{"compound": "Cu2ZnIn2SeS4", "space_group": "Cm, No. 8", "method": "r2SCAN0", "remark": "doubtful: it includes the strain energy of another functional's geometry", "alloy formation enthalpy from the Cm parent compounds Cu2ZnIn2Se5 and Cu2ZnIn2S5 [meV atom⁻¹]": 6.113}